Calculated properties

Formula, System, Theory, Remark, Ground-state QTAIM charge of O [e], Atoms-in-molecules (AIM) charge on O with the core vacancy present and its charge counted [e]
clean a-InGaZnO4 slab, "surface O atom (bonded to Ga and In, and to Si of the adsorbate; 0.1 Å below the adsorbate-free surface's top heavy atom) beside intact adsorbed trisilylamine, adsorbed at a surface density of 0.86 × 10¹⁴ per cm²", r2SCAN on r2SCAN+rVV10 geometries, "one small patch, and a learned potential made the glass; at best metastable, as a reacted form is lower", -1.38, -0.85